Calculated properties

Lu2ScInO in P4/mmm was studied in PBEsol, where its heat of formation equals -1.45 eV atom⁻¹.
In$_{2}$GeBr$_{2}$I$_{2}$ in No. 12 was studied in r2SCAN (remark: doubtful: it relaxed to a cell whose proportions differ from the given one's by over 8%), where its heat of formation equals -0.64 eV atom⁻¹.
HfSn4Se9Te in P3m1 was studied in r²SCAN+rVV10, where its heat of formation equals -0.61 eV atom⁻¹.
TaZr3C2N2 in P-6m2 was studied in PBEsol, where its heat of formation equals -1.30 eV atom⁻¹.
HfNb$_{2}$Te$_{6}$ in No. 162 was studied in PET-OMat-S (machine-learned potential) (remark: doubtful: it includes the strain energy of another functional's geometry), where its heat of formation equals -0.54 eV atom⁻¹.
Within SG4, PdSnTe$_{2}$ in No. 166 is found to have a heat of formation of -0.31 eV atom⁻¹.
CsVN$_{2}$ in No. 227 was studied in LDA, where its heat of formation equals -1.05 eV atom⁻¹.
Within LDA, CaOF in C2/m (remark: doubtful: it includes the strain energy of another functional's geometry) is found to have a heat of formation of -3.25 eV atom⁻¹.
Within GAM, NbCo$_{2}$B$_{2}$ in No. 139 is found to have a heat of formation of -0.53 eV atom⁻¹.
SrSc$_{2}$S$_{2}$Se$_{2}$ in No. 66 was studied in PET-OMAD-S (machine-learned potential), where its heat of formation equals -1.75 eV atom⁻¹.
Ni$_{3}$PdSi$_{8}$ in No. 221 was studied in HSE06, where its heat of formation equals -0.30 eV atom⁻¹.
Y$_{2}$Zr$_{2}$GeSi in No. 99 was studied in r2SCAN, where its heat of formation equals -0.78 eV atom⁻¹.
TiTe in No. 62 was studied in MACE-MPA-0 (machine-learned potential), where its heat of formation equals -0.69 eV atom⁻¹.
CdMg$_{3}$S$_{2}$Te$_{2}$ in No. 6 was studied in LDA, where its heat of formation equals -0.96 eV atom⁻¹.
Si$_{3}$C in No. 186 was studied in LDA, where its heat of formation equals 0.29 eV atom⁻¹.
Rb$_{2}$BaThTe$_{4}$ in No. 10 was studied in PET-OMat-S+D3(BJ) (machine-learned potential), where its heat of formation equals -1.34 eV atom⁻¹.